{"formula": "V₃GaC₂", "sg": "P6₃/mmc", "xc": "PBEsol", "calculated bandgap energy [eV]": 0.00}
{"formula": "ZrTi₂C", "sg": "Cmmm", "xc": "r²SCAN+rVV10+SOC", "calculated bandgap energy [eV]": 0.00}